Simulation summary

ordered Al0.5Ga0.5N (#156), (11-20) facet, 6.3 Å film
functional: HSE06@PBE
calculated energy band gap: 3.51 eV

intermetallic V8Mo4Cr (#12), (100) facet, 8.5 Å film
functional: HSE03
calculated energy band gap: 0.00 eV